Computed values

ZnCdTe2 [R-3m], in the PbZnTe2 lattice
functional: PBEsol
mean nearest-neighbor separation: 2.983 Å
mean distance between the cadmium site and the 6 closest atoms: 3.095 Å

Ba2HfPbO6 [P4/mmm], +1.5% biaxial strain in the (001) plane, other dimensions held
functional: PBEsol
mean nearest-neighbor separation: 2.275 Å
minimum first-shell distance around Ba: 2.979 Å
maximum first-shell bond length around barium: 3.022 Å

SbRb3 [Fm-3m], in the SbK3 lattice
functional: r2SCAN
mean nearest-neighbor separation: 3.663 Å
mean distance between the rubidium site and the 8 closest atoms: 3.663 Å

Ni2TiCoGe4 [Pm], ε_biax = +3% in the (100) plane, all other strains zero
functional: PBEsol
mean nearest-neighbor separation: 2.410 Å
minimum first-shell distance around Co: 2.376 Å

CdCaF4 [Cmmm], in the CaZnF4 lattice
functional: PBEsol
mean nearest-neighbor separation: 2.121 Å
mean distance between the cadmium site and the 6 closest atoms: 2.149 Å

MoHfSeTe3 [P3m1], in the TiMoSeTe3 lattice
functional: rev-vdW-DF2
mean nearest-neighbor separation: 2.725 Å
mean distance between the hafnium site and the 6 closest atoms: 2.758 Å

CdSiN2 [R3m], on the lattice of ZnSiN2
functional: PBE
mean nearest-neighbor separation: 1.775 Å
mean distance between the cadmium site and the 4 closest atoms: 2.067 Å

HfNbZrTiO8 [I-4], +3.6% biaxial strain in the (001) plane, other dimensions held
functional: PBE
mean nearest-neighbor separation: 1.990 Å
minimum first-shell distance around O: 1.936 Å
maximum first-shell bond length around oxygen: 2.321 Å